PBEsol+D3 predicts that MgCdSn2O6 (R3) has a m<sub>e</sub>* of 0.22 m_0.

GGA-PBE predicts that Ni<sub>2</sub>GaSn<sub>3</sub> intermetallic (Fd-3m) has an a-axis lattice constant of 12.18 Å.

r2SCAN0 gives Na3LiS4 (P3m1) (+1% biaxial strain in the (0001) plane) a calculated band gap E<sub>g</sub> of 3.37 eV.

PBE+U predicts that barium lutetium vanadium oxide (Ba<sub>2</sub>LuVO<sub>6</sub>) (Fm-3m) has a formation enthalpy of -3.25 eV per atom.

PBE+D3(BJ) gives Al2SeS (P-6m2) (-2.25% biaxial strain in the (0001) plane) an ε<sub>⊥</sub> (normal to the (0001) plane) of 1.088 %.

optB88-vdW gives zirconium platinum silicide (ZrPtSi) (F-43m) (fixed TiPtSi cell) (remark: without LO-TO splitting) a highest Γ-point phonon frequency of 315 cm⁻¹.

GGA-PBE gives TaNb<sub>2</sub> intermetallic (Fmmm) ((001) in-plane biaxial strain of -1.6%) a longest Nb bond length in the first coordination shell of 2.902 Å and an ε<sub>⊥</sub> (normal to the (001) plane) of 2.069 %.

GGA-PBE predicts that Co<sub>3</sub>Ni<sub>2</sub>Ru intermetallic (P-3m1) has a formation enthalpy of 0.10 eV per atom.

GGA-PBE predicts that MnCoNi<sub>6</sub> intermetallic (P4/mmm) has a net magnetization of 1.09 μB per atom.

GW (G0W0@PBE) predicts that InScN2 (P-4m2) (+1% biaxial strain in the (001) plane, other dimensions held) has a calculated band gap E<sub>g</sub> of 2.02 eV.

TASK gives PbSi<sub>7</sub>C<sub>8</sub> (P3m1) a calculated direct gap E<sub>g</sub>,dir of 1.314 eV.

GGA-PBE gives HgZn4S3Se2 (R3m) a Θ<sub>D</sub> (elastic) of 232.9 K.

HSE03 predicts that lanthanum niobium oxide (La<sub>2</sub>Nb<sub>2</sub>O<sub>9</sub>) (C2/m) has a calculated band gap E<sub>g</sub> of 0.00 eV.

GGA-PBEsol gives NiRu<sub>3</sub>Al<sub>3</sub> intermetallic (Cm) an average distance from the Ru site to its 14 nearest neighbors of 2.756 Å.

r²SCAN predicts that Si<sub>2</sub>C<sub>3</sub> (I-4m2) (+2.4% strain applied along the [001] axis) has an average volume per atom of 9.5 Å3/atom.

LDA predicts that tetragonal germanium disulphide (I-42d) has a static relative permittivity of 10.0.